Calculated properties

cubic CdAu2Pr in Fm-3m, +2.25% biaxial strain in the (001) plane, other dimensions held
functional: PBEsol
remark: not the ground state
mean distance to the nearest neighbour: 3.069 Å
shortest distance from Au to its first shell of neighbours: 3.069 Å
longest distance from Au to its first shell of neighbours: 3.069 Å

Zn4SnSe5 in I4/mmm
functional: WC
density of states within about 0.2 eV of the Fermi level: 0.183 states/eV per atom